First-principles data

Formula, Symmetry, Case, Functional, Moment within spheres of topmost atoms (Mn) [μB]
cesium tetrabromomanganate(II), Pnma, "(001) face, terminated by Cs over 2 Br", r2SCAN+U+rVV10, 4.39